Relaxed structures from a DFT study of O3 adsorbed on Ir(111) precovered with 2.9 PF3 per nm²

They can include metastable forms and reference structures, such as a clean host or a free molecule. Learned potentials proposed many of the starting structures, and made any amorphous part.

A slab (F9Ir96O3P3), relaxed in rev-vdW-DF2 with the first 64 atoms held:
111
Lattice="10.9144 0 0 -5.4572 9.4522 0 0 0 27.5" pbc="T T F"
Ir 1.364 0.788 6
Ir 4.093 0.788 6
Ir 6.822 0.788 6
Ir 9.55 0.788 6
Ir 0 3.151 6
Ir 2.729 3.151 6
Ir 5.457 3.151 6
Ir 8.186 3.151 6
Ir -1.364 5.514 6
Ir 1.364 5.514 6
Ir 4.093 5.514 6
Ir 6.822 5.514 6
Ir -2.729 7.877 6
Ir 0 7.877 6
Ir 2.729 7.877 6
Ir 5.457 7.877 6
Ir 0 0 8.228
Ir 2.729 0 8.228
Ir 5.457 0 8.228
Ir 8.186 0 8.228
Ir -1.364 2.363 8.228
Ir 1.364 2.363 8.228
Ir 4.093 2.363 8.228
Ir 6.822 2.363 8.228
Ir -2.729 4.726 8.228
Ir 0 4.726 8.228
Ir 2.729 4.726 8.228
Ir 5.457 4.726 8.228
Ir -4.093 7.089 8.228
Ir -1.364 7.089 8.228
Ir 1.364 7.089 8.228
Ir 4.093 7.089 8.228
Ir 0 1.575 10.456
Ir 2.729 1.575 10.456
Ir 5.457 1.575 10.456
Ir 8.186 1.575 10.456
Ir -1.364 3.938 10.456
Ir 1.364 3.938 10.456
Ir 4.093 3.938 10.456
Ir 6.822 3.938 10.456
Ir -2.729 6.301 10.456
Ir 0 6.301 10.456
Ir 2.729 6.301 10.456
Ir 5.457 6.301 10.456
Ir -4.093 8.665 10.456
Ir -1.364 8.665 10.456
Ir 1.364 8.665 10.456
Ir 4.093 8.665 10.456
Ir 1.364 0.788 12.684
Ir 4.093 0.788 12.684
Ir 6.822 0.788 12.684
Ir 9.55 0.788 12.684
Ir 0 3.151 12.684
Ir 2.729 3.151 12.684
Ir 5.457 3.151 12.684
Ir 8.186 3.151 12.684
Ir -1.364 5.514 12.684
Ir 1.364 5.514 12.684
Ir 4.093 5.514 12.684
Ir 6.822 5.514 12.684
Ir -2.729 7.877 12.684
Ir 0 7.877 12.684
Ir 2.729 7.877 12.684
Ir 5.457 7.877 12.684
Ir 0.001 9.441 14.842
Ir 8.191 0 14.919
Ir 1.393 2.334 14.913
Ir 4.112 2.346 14.9
Ir 6.836 2.345 14.911
Ir 9.552 2.353 14.902
Ir -2.731 4.731 14.879
Ir 0.003 4.734 14.885
Ir 2.747 4.714 14.909
Ir 5.447 4.708 14.923
Ir -4.085 7.098 14.898
Ir -1.354 7.098 14.92
Ir 1.359 7.085 14.915
Ir 4.1 7.09 14.886
Ir -5.443 9.446 14.908
Ir 2.732 0.003 14.97
Ir 1.327 3.946 17.036
Ir 0.011 1.581 17.068
Ir 5.511 1.56 17.067
Ir -1.373 3.943 17.051
Ir 6.827 3.948 17.057
Ir -2.728 6.278 17.061
Ir 2.757 6.306 17.069
Ir 5.461 6.283 17.064
Ir -1.348 8.647 17.107
Ir 1.411 8.634 17.124
Ir 4.099 8.634 17.07
Ir 2.71 1.643 17.172
Ir 4.076 3.944 17.176
Ir 8.234 1.59 17.312
Ir 0.006 6.264 17.317
Ir -4.103 8.641 17.308
O 5.465 0.015 18.405
O 3.092 2.16 19.043
O 3.811 3.367 19.052
P 8.241 1.646 19.471
P 0.05 6.184 19.473
P -4.15 8.472 19.465
F -3.958 7.056 20.12
F 9.558 2.059 20.217
F 7.25 2.615 20.205
F -0.458 4.888 20.2
F 1.424 6.34 20.214
F 5.462 8.894 20.236
F 7.922 0.337 20.271
F -0.774 7.237 20.291
F -3.107 9.257 20.324

A slab (F9Ir96O3P3), relaxed in rev-vdW-DF2 with the first 64 atoms held:
111
Lattice="10.9144 0 0 -5.4572 9.4522 0 0 0 27.5" pbc="T T F"
Ir 1.364 0.788 6
Ir 4.093 0.788 6
Ir 6.822 0.788 6
Ir 9.55 0.788 6
Ir 0 3.151 6
Ir 2.729 3.151 6
Ir 5.457 3.151 6
Ir 8.186 3.151 6
Ir -1.364 5.514 6
Ir 1.364 5.514 6
Ir 4.093 5.514 6
Ir 6.822 5.514 6
Ir -2.729 7.877 6
Ir 0 7.877 6
Ir 2.729 7.877 6
Ir 5.457 7.877 6
Ir 0 0 8.228
Ir 2.729 0 8.228
Ir 5.457 0 8.228
Ir 8.186 0 8.228
Ir -1.364 2.363 8.228
Ir 1.364 2.363 8.228
Ir 4.093 2.363 8.228
Ir 6.822 2.363 8.228
Ir -2.729 4.726 8.228
Ir 0 4.726 8.228
Ir 2.729 4.726 8.228
Ir 5.457 4.726 8.228
Ir -4.093 7.089 8.228
Ir -1.364 7.089 8.228
Ir 1.364 7.089 8.228
Ir 4.093 7.089 8.228
Ir 0 1.575 10.456
Ir 2.729 1.575 10.456
Ir 5.457 1.575 10.456
Ir 8.186 1.575 10.456
Ir -1.364 3.938 10.456
Ir 1.364 3.938 10.456
Ir 4.093 3.938 10.456
Ir 6.822 3.938 10.456
Ir -2.729 6.301 10.456
Ir 0 6.301 10.456
Ir 2.729 6.301 10.456
Ir 5.457 6.301 10.456
Ir -4.093 8.665 10.456
Ir -1.364 8.665 10.456
Ir 1.364 8.665 10.456
Ir 4.093 8.665 10.456
Ir 1.364 0.788 12.684
Ir 4.093 0.788 12.684
Ir 6.822 0.788 12.684
Ir 9.55 0.788 12.684
Ir 0 3.151 12.684
Ir 2.729 3.151 12.684
Ir 5.457 3.151 12.684
Ir 8.186 3.151 12.684
Ir -1.364 5.514 12.684
Ir 1.364 5.514 12.684
Ir 4.093 5.514 12.684
Ir 6.822 5.514 12.684
Ir -2.729 7.877 12.684
Ir 0 7.877 12.684
Ir 2.729 7.877 12.684
Ir 5.457 7.877 12.684
Ir 2.738 0.011 14.932
Ir 5.471 0.024 14.924
Ir 8.195 0.001 14.911
Ir 4.134 2.346 14.929
Ir 6.821 2.347 14.942
Ir 1.393 2.35 14.907
Ir 9.549 2.361 14.89
Ir 0.001 4.731 14.882
Ir 2.761 4.71 14.902
Ir 8.172 4.717 14.871
Ir -1.356 7.088 14.902
Ir 1.359 7.077 14.904
Ir 4.102 7.078 14.907
Ir 6.816 7.076 14.903
Ir 5.458 9.44 14.878
Ir 5.446 4.718 14.954
Ir 1.313 3.95 17.024
Ir 0.022 1.56 17.054
Ir -1.371 3.943 17.055
Ir 6.862 3.95 17.067
Ir -2.728 6.284 17.065
Ir 2.73 6.293 17.066
Ir -1.378 8.627 17.065
Ir 1.401 8.61 17.057
Ir 4.12 8.648 17.07
Ir -4.088 8.663 17.068
Ir 5.511 1.526 17.169
Ir 2.691 1.594 17.169
Ir 4.033 3.929 17.171
Ir 8.262 1.562 17.275
Ir -0.003 6.293 17.302
Ir 5.475 6.299 17.311
O 5.51 1.238 18.927
O 2.957 2.179 19.04
O 3.667 3.386 19.044
P 8.395 1.566 19.446
P -0.007 6.239 19.46
P 5.455 6.348 19.469
F 9.821 1.75 20.086
F 0.482 4.938 20.187
F -1.367 6.428 20.222
F 4.074 6.355 20.214
F 0.85 7.285 20.25
F 6.123 7.559 20.212
F 7.957 0.298 20.251
F 7.648 2.669 20.265
F 6.143 5.184 20.259

A slab (F9Ir96O3P3), relaxed in rev-vdW-DF2 with the first 64 atoms held:
111
Lattice="10.9144 0 0 -5.4572 9.4522 0 0 0 27.5" pbc="T T F"
Ir 1.364 0.788 6
Ir 4.093 0.788 6
Ir 6.822 0.788 6
Ir 9.55 0.788 6
Ir 0 3.151 6
Ir 2.729 3.151 6
Ir 5.457 3.151 6
Ir 8.186 3.151 6
Ir -1.364 5.514 6
Ir 1.364 5.514 6
Ir 4.093 5.514 6
Ir 6.822 5.514 6
Ir -2.729 7.877 6
Ir 0 7.877 6
Ir 2.729 7.877 6
Ir 5.457 7.877 6
Ir 0 0 8.228
Ir 2.729 0 8.228
Ir 5.457 0 8.228
Ir 8.186 0 8.228
Ir -1.364 2.363 8.228
Ir 1.364 2.363 8.228
Ir 4.093 2.363 8.228
Ir 6.822 2.363 8.228
Ir -2.729 4.726 8.228
Ir 0 4.726 8.228
Ir 2.729 4.726 8.228
Ir 5.457 4.726 8.228
Ir -4.093 7.089 8.228
Ir -1.364 7.089 8.228
Ir 1.364 7.089 8.228
Ir 4.093 7.089 8.228
Ir 0 1.575 10.456
Ir 2.729 1.575 10.456
Ir 5.457 1.575 10.456
Ir 8.186 1.575 10.456
Ir -1.364 3.938 10.456
Ir 1.364 3.938 10.456
Ir 4.093 3.938 10.456
Ir 6.822 3.938 10.456
Ir -2.729 6.301 10.456
Ir 0 6.301 10.456
Ir 2.729 6.301 10.456
Ir 5.457 6.301 10.456
Ir -4.093 8.665 10.456
Ir -1.364 8.665 10.456
Ir 1.364 8.665 10.456
Ir 4.093 8.665 10.456
Ir 1.364 0.788 12.684
Ir 4.093 0.788 12.684
Ir 6.822 0.788 12.684
Ir 9.55 0.788 12.684
Ir 0 3.151 12.684
Ir 2.729 3.151 12.684
Ir 5.457 3.151 12.684
Ir 8.186 3.151 12.684
Ir -1.364 5.514 12.684
Ir 1.364 5.514 12.684
Ir 4.093 5.514 12.684
Ir 6.822 5.514 12.684
Ir -2.729 7.877 12.684
Ir 0 7.877 12.684
Ir 2.729 7.877 12.684
Ir 5.457 7.877 12.684
Ir -0.001 9.443 14.845
Ir 1.401 2.334 14.906
Ir -1.358 2.367 14.878
Ir 4.116 2.351 14.899
Ir 6.821 2.375 14.919
Ir 0.001 4.74 14.883
Ir 2.752 4.717 14.914
Ir 5.457 4.709 14.943
Ir 8.173 4.733 14.899
Ir -4.084 7.095 14.907
Ir -1.358 7.089 14.921
Ir 1.358 7.083 14.91
Ir 4.106 7.082 14.887
Ir -5.439 9.443 14.902
Ir 2.727 9.442 14.904
Ir 2.736 0 14.963
Ir -1.354 3.921 17.048
Ir 1.328 3.943 17.027
Ir 5.505 1.526 17.057
Ir -0.018 1.593 17.06
Ir 8.241 1.57 17.059
Ir -2.733 6.303 17.066
Ir 2.755 6.31 17.074
Ir 5.447 6.308 17.069
Ir -1.349 8.636 17.115
Ir 1.42 8.648 17.136
Ir 4.082 8.658 17.068
Ir 2.707 1.636 17.164
Ir 4.051 3.939 17.171
Ir 6.833 3.927 17.278
Ir 0.007 6.263 17.308
Ir -4.113 8.657 17.299
O 0.009 9.437 18.419
O 3.065 2.142 19.038
O 3.771 3.364 19.052
P 6.901 3.822 19.444
P 0.101 6.173 19.465
P -4.194 8.759 19.459
F 0.458 0.475 20.13
F 6.559 2.469 20.154
F 8.265 4.113 20.173
F 0.378 4.794 20.159
F 1.178 7.027 20.218
F 5.991 4.773 20.289
F -1.155 6.606 20.299
F 6.097 7.564 20.261
F -2.861 8.908 20.263

A slab (F9Ir96O3P3), relaxed in rev-vdW-DF2 with the first 64 atoms held:
111
Lattice="10.9144 0 0 -5.4572 9.4522 0 0 0 27.5" pbc="T T F"
Ir 1.364 0.788 6
Ir 4.093 0.788 6
Ir 6.822 0.788 6
Ir 9.55 0.788 6
Ir 0 3.151 6
Ir 2.729 3.151 6
Ir 5.457 3.151 6
Ir 8.186 3.151 6
Ir -1.364 5.514 6
Ir 1.364 5.514 6
Ir 4.093 5.514 6
Ir 6.822 5.514 6
Ir -2.729 7.877 6
Ir 0 7.877 6
Ir 2.729 7.877 6
Ir 5.457 7.877 6
Ir 0 0 8.228
Ir 2.729 0 8.228
Ir 5.457 0 8.228
Ir 8.186 0 8.228
Ir -1.364 2.363 8.228
Ir 1.364 2.363 8.228
Ir 4.093 2.363 8.228
Ir 6.822 2.363 8.228
Ir -2.729 4.726 8.228
Ir 0 4.726 8.228
Ir 2.729 4.726 8.228
Ir 5.457 4.726 8.228
Ir -4.093 7.089 8.228
Ir -1.364 7.089 8.228
Ir 1.364 7.089 8.228
Ir 4.093 7.089 8.228
Ir 0 1.575 10.456
Ir 2.729 1.575 10.456
Ir 5.457 1.575 10.456
Ir 8.186 1.575 10.456
Ir -1.364 3.938 10.456
Ir 1.364 3.938 10.456
Ir 4.093 3.938 10.456
Ir 6.822 3.938 10.456
Ir -2.729 6.301 10.456
Ir 0 6.301 10.456
Ir 2.729 6.301 10.456
Ir 5.457 6.301 10.456
Ir -4.093 8.665 10.456
Ir -1.364 8.665 10.456
Ir 1.364 8.665 10.456
Ir 4.093 8.665 10.456
Ir 1.364 0.788 12.684
Ir 4.093 0.788 12.684
Ir 6.822 0.788 12.684
Ir 9.55 0.788 12.684
Ir 0 3.151 12.684
Ir 2.729 3.151 12.684
Ir 5.457 3.151 12.684
Ir 8.186 3.151 12.684
Ir -1.364 5.514 12.684
Ir 1.364 5.514 12.684
Ir 4.093 5.514 12.684
Ir 6.822 5.514 12.684
Ir -2.729 7.877 12.684
Ir 0 7.877 12.684
Ir 2.729 7.877 12.684
Ir 5.457 7.877 12.684
Ir 0 0.013 14.903
Ir 2.733 0.029 14.923
Ir 5.474 0.018 14.935
Ir 1.38 2.342 14.921
Ir 4.14 2.34 14.924
Ir 9.552 2.35 14.897
Ir 0.003 4.718 14.867
Ir 2.76 4.699 14.916
Ir 8.172 4.708 14.888
Ir -1.364 7.1 14.873
Ir 1.368 7.096 14.886
Ir 4.097 7.09 14.89
Ir 6.819 7.085 14.882
Ir 2.723 9.443 14.917
Ir 6.815 2.353 14.954
Ir 5.455 4.697 14.952
Ir 1.302 3.994 17.023
Ir -2.719 6.32 17.046
Ir -0.024 6.286 17.041
Ir 8.243 1.561 17.062
Ir -1.345 3.952 17.057
Ir 2.741 6.288 17.061
Ir 5.465 6.33 17.076
Ir -4.077 8.631 17.067
Ir -1.391 8.621 17.058
Ir 4.125 8.64 17.072
Ir 5.513 1.536 17.179
Ir 2.73 1.594 17.152
Ir 4.035 3.962 17.16
Ir 0.006 1.57 17.308
Ir 6.851 3.98 17.279
Ir 1.403 8.594 17.277
O 5.544 1.463 18.955
O 2.988 2.188 19.024
O 3.605 3.449 19.021
P 7.035 4.149 19.447
P 1.259 8.362 19.445
P 0.074 1.525 19.474
F -2.933 5.277 20.01
F 1.904 7.065 20.064
F -0.157 8.239 20.105
F 1.081 0.56 20.185
F 0.388 2.849 20.248
F 9.704 1.102 20.26
F 7.617 2.956 20.275
F 5.782 4.471 20.321
F 1.899 9.397 20.42

A slab (F9Ir96O3P3), relaxed in rev-vdW-DF2 with the first 64 atoms held:
111
Lattice="10.9144 0 0 -5.4572 9.4522 0 0 0 27.5" pbc="T T F"
Ir 1.364 0.788 6
Ir 4.093 0.788 6
Ir 6.822 0.788 6
Ir 9.55 0.788 6
Ir 0 3.151 6
Ir 2.729 3.151 6
Ir 5.457 3.151 6
Ir 8.186 3.151 6
Ir -1.364 5.514 6
Ir 1.364 5.514 6
Ir 4.093 5.514 6
Ir 6.822 5.514 6
Ir -2.729 7.877 6
Ir 0 7.877 6
Ir 2.729 7.877 6
Ir 5.457 7.877 6
Ir 0 0 8.228
Ir 2.729 0 8.228
Ir 5.457 0 8.228
Ir 8.186 0 8.228
Ir -1.364 2.363 8.228
Ir 1.364 2.363 8.228
Ir 4.093 2.363 8.228
Ir 6.822 2.363 8.228
Ir -2.729 4.726 8.228
Ir 0 4.726 8.228
Ir 2.729 4.726 8.228
Ir 5.457 4.726 8.228
Ir -4.093 7.089 8.228
Ir -1.364 7.089 8.228
Ir 1.364 7.089 8.228
Ir 4.093 7.089 8.228
Ir 0 1.575 10.456
Ir 2.729 1.575 10.456
Ir 5.457 1.575 10.456
Ir 8.186 1.575 10.456
Ir -1.364 3.938 10.456
Ir 1.364 3.938 10.456
Ir 4.093 3.938 10.456
Ir 6.822 3.938 10.456
Ir -2.729 6.301 10.456
Ir 0 6.301 10.456
Ir 2.729 6.301 10.456
Ir 5.457 6.301 10.456
Ir -4.093 8.665 10.456
Ir -1.364 8.665 10.456
Ir 1.364 8.665 10.456
Ir 4.093 8.665 10.456
Ir 1.364 0.788 12.684
Ir 4.093 0.788 12.684
Ir 6.822 0.788 12.684
Ir 9.55 0.788 12.684
Ir 0 3.151 12.684
Ir 2.729 3.151 12.684
Ir 5.457 3.151 12.684
Ir 8.186 3.151 12.684
Ir -1.364 5.514 12.684
Ir 1.364 5.514 12.684
Ir 4.093 5.514 12.684
Ir 6.822 5.514 12.684
Ir -2.729 7.877 12.684
Ir 0 7.877 12.684
Ir 2.729 7.877 12.684
Ir 5.457 7.877 12.684
Ir 2.73 0.006 14.902
Ir 5.46 0.008 14.879
Ir 8.194 0.011 14.907
Ir 1.373 2.362 14.923
Ir 4.08 2.363 14.912
Ir 6.824 2.362 14.91
Ir 9.544 2.351 14.907
Ir 0.009 4.705 14.898
Ir 2.729 4.726 14.945
Ir 5.451 4.737 14.912
Ir 8.18 4.719 14.879
Ir -1.341 7.076 14.934
Ir 1.388 7.092 14.898
Ir 4.098 7.082 14.923
Ir 6.817 7.085 14.902
Ir -5.45 9.448 14.875
Ir 0.001 1.554 17.058
Ir 5.46 1.566 17.07
Ir -1.397 3.945 17.054
Ir 1.338 3.941 17.127
Ir 4.127 3.918 17.068
Ir 6.83 3.941 17.069
Ir -2.705 6.295 17.063
Ir -0.008 6.306 17.104
Ir 2.712 6.323 17.127
Ir -1.347 8.647 17.063
Ir -4.097 8.667 17.065
Ir 1.342 8.689 17.054
Ir 4.112 8.675 17.058
Ir 2.741 1.555 17.299
Ir 8.197 1.569 17.306
Ir 5.481 6.301 17.299
O 1.124 4.306 19.085
O 2.294 6.328 19.081
O 0.956 5.746 19.235
P 2.76 1.476 19.458
P 8.17 1.582 19.463
P 5.557 6.327 19.458
F 3.392 0.221 20.162
F 8.132 0.216 20.231
F 1.396 1.501 20.231
F 6.982 2.294 20.205
F 9.356 2.255 20.235
F 6.96 6.408 20.163
F 4.853 7.495 20.229
F 3.515 2.588 20.259
F 4.971 5.117 20.259

A slab (F9Ir96O3P3), relaxed in rev-vdW-DF2 with the first 64 atoms held:
111
Lattice="10.9144 0 0 -5.4572 9.4522 0 0 0 27.5" pbc="T T F"
Ir 1.364 0.788 6
Ir 4.093 0.788 6
Ir 6.822 0.788 6
Ir 9.55 0.788 6
Ir 0 3.151 6
Ir 2.729 3.151 6
Ir 5.457 3.151 6
Ir 8.186 3.151 6
Ir -1.364 5.514 6
Ir 1.364 5.514 6
Ir 4.093 5.514 6
Ir 6.822 5.514 6
Ir -2.729 7.877 6
Ir 0 7.877 6
Ir 2.729 7.877 6
Ir 5.457 7.877 6
Ir 0 0 8.228
Ir 2.729 0 8.228
Ir 5.457 0 8.228
Ir 8.186 0 8.228
Ir -1.364 2.363 8.228
Ir 1.364 2.363 8.228
Ir 4.093 2.363 8.228
Ir 6.822 2.363 8.228
Ir -2.729 4.726 8.228
Ir 0 4.726 8.228
Ir 2.729 4.726 8.228
Ir 5.457 4.726 8.228
Ir -4.093 7.089 8.228
Ir -1.364 7.089 8.228
Ir 1.364 7.089 8.228
Ir 4.093 7.089 8.228
Ir 0 1.575 10.456
Ir 2.729 1.575 10.456
Ir 5.457 1.575 10.456
Ir 8.186 1.575 10.456
Ir -1.364 3.938 10.456
Ir 1.364 3.938 10.456
Ir 4.093 3.938 10.456
Ir 6.822 3.938 10.456
Ir -2.729 6.301 10.456
Ir 0 6.301 10.456
Ir 2.729 6.301 10.456
Ir 5.457 6.301 10.456
Ir -4.093 8.665 10.456
Ir -1.364 8.665 10.456
Ir 1.364 8.665 10.456
Ir 4.093 8.665 10.456
Ir 1.364 0.788 12.684
Ir 4.093 0.788 12.684
Ir 6.822 0.788 12.684
Ir 9.55 0.788 12.684
Ir 0 3.151 12.684
Ir 2.729 3.151 12.684
Ir 5.457 3.151 12.684
Ir 8.186 3.151 12.684
Ir -1.364 5.514 12.684
Ir 1.364 5.514 12.684
Ir 4.093 5.514 12.684
Ir 6.822 5.514 12.684
Ir -2.729 7.877 12.684
Ir 0 7.877 12.684
Ir 2.729 7.877 12.684
Ir 5.457 7.877 12.684
Ir 2.744 0.003 14.883
Ir -1.361 2.365 14.888
Ir 1.378 2.376 14.896
Ir 4.105 2.361 14.905
Ir 6.817 2.355 14.898
Ir -2.724 4.733 14.911
Ir 0.013 4.719 14.9
Ir 2.727 4.737 14.945
Ir 5.46 4.721 14.886
Ir -4.081 7.079 14.904
Ir -1.373 7.079 14.905
Ir 1.356 7.08 14.881
Ir 4.098 7.101 14.928
Ir 2.739 9.442 14.923
Ir 5.457 9.445 14.904
Ir 5.485 -0.001 14.952
Ir -0.025 6.28 17.045
Ir 2.73 1.546 17.062
Ir 0.007 1.572 17.055
Ir 8.209 1.602 17.061
Ir -1.361 3.907 17.065
Ir 4.117 3.946 17.071
Ir 6.824 3.928 17.067
Ir 2.727 6.29 17.099
Ir 5.474 6.266 17.063
Ir 1.361 8.628 17.11
Ir -4.071 8.68 17.057
Ir -1.377 8.658 17.063
Ir 4.124 8.673 17.145
Ir 5.463 1.572 17.306
Ir 1.372 3.921 17.313
Ir -2.733 6.295 17.306
O 2.027 7.456 18.822
O 4.081 8.623 19.104
P 5.509 1.572 19.462
P 1.377 3.83 19.469
P -2.748 6.319 19.463
O 2.946 8.014 19.749
F 4.758 0.431 20.237
F 6.891 1.479 20.2
F 1.773 2.482 20.175
F 4.919 2.801 20.245
F 7.861 4.988 20.238
F -1.445 6.739 20.231
F -3.762 7.255 20.209
F 0.042 4.105 20.251
F 2.317 4.788 20.276

A slab (F9Ir96O3P3), relaxed in rev-vdW-DF2 with the first 64 atoms held:
111
Lattice="10.9144 0 0 -5.4572 9.4522 0 0 0 27.5" pbc="T T F"
Ir 1.364 0.788 6
Ir 4.093 0.788 6
Ir 6.822 0.788 6
Ir 9.55 0.788 6
Ir 0 3.151 6
Ir 2.729 3.151 6
Ir 5.457 3.151 6
Ir 8.186 3.151 6
Ir -1.364 5.514 6
Ir 1.364 5.514 6
Ir 4.093 5.514 6
Ir 6.822 5.514 6
Ir -2.729 7.877 6
Ir 0 7.877 6
Ir 2.729 7.877 6
Ir 5.457 7.877 6
Ir 0 0 8.228
Ir 2.729 0 8.228
Ir 5.457 0 8.228
Ir 8.186 0 8.228
Ir -1.364 2.363 8.228
Ir 1.364 2.363 8.228
Ir 4.093 2.363 8.228
Ir 6.822 2.363 8.228
Ir -2.729 4.726 8.228
Ir 0 4.726 8.228
Ir 2.729 4.726 8.228
Ir 5.457 4.726 8.228
Ir -4.093 7.089 8.228
Ir -1.364 7.089 8.228
Ir 1.364 7.089 8.228
Ir 4.093 7.089 8.228
Ir 0 1.575 10.456
Ir 2.729 1.575 10.456
Ir 5.457 1.575 10.456
Ir 8.186 1.575 10.456
Ir -1.364 3.938 10.456
Ir 1.364 3.938 10.456
Ir 4.093 3.938 10.456
Ir 6.822 3.938 10.456
Ir -2.729 6.301 10.456
Ir 0 6.301 10.456
Ir 2.729 6.301 10.456
Ir 5.457 6.301 10.456
Ir -4.093 8.665 10.456
Ir -1.364 8.665 10.456
Ir 1.364 8.665 10.456
Ir 4.093 8.665 10.456
Ir 1.364 0.788 12.684
Ir 4.093 0.788 12.684
Ir 6.822 0.788 12.684
Ir 9.55 0.788 12.684
Ir 0 3.151 12.684
Ir 2.729 3.151 12.684
Ir 5.457 3.151 12.684
Ir 8.186 3.151 12.684
Ir -1.364 5.514 12.684
Ir 1.364 5.514 12.684
Ir 4.093 5.514 12.684
Ir 6.822 5.514 12.684
Ir -2.729 7.877 12.684
Ir 0 7.877 12.684
Ir 2.729 7.877 12.684
Ir 5.457 7.877 12.684
Ir 0.011 0.001 14.867
Ir 2.731 0.014 14.9
Ir 8.192 0.005 14.906
Ir 9.546 2.347 14.897
Ir 1.377 2.387 14.94
Ir 4.078 2.367 14.904
Ir 6.823 2.356 14.901
Ir -0.003 4.715 14.884
Ir 5.453 4.736 14.91
Ir 8.178 4.72 14.869
Ir -4.095 7.092 14.889
Ir -1.342 7.08 14.927
Ir 4.08 7.071 14.937
Ir 0.004 9.451 14.88
Ir 2.718 4.737 14.963
Ir 1.379 7.061 14.967
Ir -1.421 3.915 17.028
Ir 4.139 8.697 17.049
Ir 0.005 1.561 17.061
Ir 5.461 1.567 17.066
Ir 4.138 3.902 17.068
Ir 6.836 3.922 17.065
Ir -2.701 6.294 17.052
Ir -4.085 8.669 17.057
Ir -1.349 8.652 17.062
Ir 1.333 8.703 17.066
Ir 1.336 3.957 17.173
Ir -0.019 6.281 17.174
Ir 2.783 6.326 17.181
Ir 2.743 1.554 17.3
Ir 8.198 1.557 17.319
Ir 5.535 6.289 17.275
O 2.792 6.538 18.945
O 0.919 4.468 19.042
O 0.21 5.674 19.042
P 5.672 6.294 19.447
P 2.721 1.514 19.459
P 8.189 1.599 19.475
F 7.105 6.148 20.082
F 3.372 0.296 20.205
F 1.338 1.521 20.201
F 6.827 1.819 20.225
F 9.037 2.694 20.212
F 8.689 0.343 20.263
F 3.419 2.671 20.25
F 4.956 5.175 20.271
F 5.21 7.553 20.253

A slab (F9Ir96O3P3), relaxed in rev-vdW-DF2 with the first 64 atoms held:
111
Lattice="10.9144 0 0 -5.4572 9.4522 0 0 0 30" pbc="T T F"
Ir 1.364 0.788 6
Ir 4.093 0.788 6
Ir 6.822 0.788 6
Ir 9.55 0.788 6
Ir 0 3.151 6
Ir 2.729 3.151 6
Ir 5.457 3.151 6
Ir 8.186 3.151 6
Ir -1.364 5.514 6
Ir 1.364 5.514 6
Ir 4.093 5.514 6
Ir 6.822 5.514 6
Ir -2.729 7.877 6
Ir 0 7.877 6
Ir 2.729 7.877 6
Ir 5.457 7.877 6
Ir 0 0 8.228
Ir 2.729 0 8.228
Ir 5.457 0 8.228
Ir 8.186 0 8.228
Ir -1.364 2.363 8.228
Ir 1.364 2.363 8.228
Ir 4.093 2.363 8.228
Ir 6.822 2.363 8.228
Ir -2.729 4.726 8.228
Ir 0 4.726 8.228
Ir 2.729 4.726 8.228
Ir 5.457 4.726 8.228
Ir -4.093 7.089 8.228
Ir -1.364 7.089 8.228
Ir 1.364 7.089 8.228
Ir 4.093 7.089 8.228
Ir 0 1.575 10.456
Ir 2.729 1.575 10.456
Ir 5.457 1.575 10.456
Ir 8.186 1.575 10.456
Ir -1.364 3.938 10.456
Ir 1.364 3.938 10.456
Ir 4.093 3.938 10.456
Ir 6.822 3.938 10.456
Ir -2.729 6.301 10.456
Ir 0 6.301 10.456
Ir 2.729 6.301 10.456
Ir 5.457 6.301 10.456
Ir -4.093 8.665 10.456
Ir -1.364 8.665 10.456
Ir 1.364 8.665 10.456
Ir 4.093 8.665 10.456
Ir 1.364 0.788 12.684
Ir 4.093 0.788 12.684
Ir 6.822 0.788 12.684
Ir 9.55 0.788 12.684
Ir 0 3.151 12.684
Ir 2.729 3.151 12.684
Ir 5.457 3.151 12.684
Ir 8.186 3.151 12.684
Ir -1.364 5.514 12.684
Ir 1.364 5.514 12.684
Ir 4.093 5.514 12.684
Ir 6.822 5.514 12.684
Ir -2.729 7.877 12.684
Ir 0 7.877 12.684
Ir 2.729 7.877 12.684
Ir 5.457 7.877 12.684
Ir 2.722 0.002 14.901
Ir 5.469 0.003 14.897
Ir -1.358 2.359 14.887
Ir 1.366 2.371 14.913
Ir 4.097 2.369 14.887
Ir 6.83 2.373 14.913
Ir 0.011 4.714 14.914
Ir 2.728 4.721 14.916
Ir 5.467 4.721 14.917
Ir 8.181 4.714 14.916
Ir -1.361 7.075 14.898
Ir 1.378 7.081 14.888
Ir 4.097 7.094 14.918
Ir 6.819 7.082 14.889
Ir 5.45 9.445 14.916
Ir 2.742 9.45 14.91
Ir 2.756 1.546 17.072
Ir 0.003 1.574 17.071
Ir 5.45 1.553 17.069
Ir 8.206 1.569 17.071
Ir -1.347 3.925 17.069
Ir 4.11 3.921 17.07
Ir -2.715 6.316 17.076
Ir 0.003 6.315 17.071
Ir 2.726 6.305 17.07
Ir 5.479 6.298 17.069
Ir -4.057 8.655 17.077
Ir -1.351 8.655 17.077
Ir 1.35 8.655 17.067
Ir 1.381 3.932 17.301
Ir 6.837 3.929 17.302
Ir 4.105 8.657 17.302
P 1.421 3.93 19.46
P 6.835 3.882 19.462
P 4.04 8.688 19.464
F 10.419 0.233 20.237
F 6.495 2.53 20.186
F 1.414 2.558 20.217
F 8.158 4.223 20.228
F 0.263 4.636 20.247
F 2.636 4.595 20.199
F 5.852 4.812 20.247
F 2.679 9.044 20.163
F 4.362 7.376 20.254
O -3.472 7.489 20.867
O -3.159 7.754 22.094
O -3.704 8.781 22.634
